m-hafnium oxide, pair made of oxygen-site fluorine and hafnium-site scandium, charge -1, spin 1/2, on the O site with 3 Hf at a mean 2.08 Å, about C1 symmetry, nucleus: F with 1 Sc at 2.19 Å and 2 Hf at 2.19 to 2.23 Å, part of the defect, 2.19 Å from the atom with the most spin / HSE06 (remark: in a test radical the isotropic part was over 25% off the all-electron value) / ¹⁹F principal hyperfine coupling constant (smallest in magnitude): 5.43 MHz / ¹⁹F principal hyperfine coupling constant (intermediate in magnitude): 6.20 MHz / ¹⁹F hyperfine A-tensor eigenvalue with the largest absolute value: 24.2 MHz / core spin-polarization component of the ¹⁹F isotropic HFCC: -2.27 MHz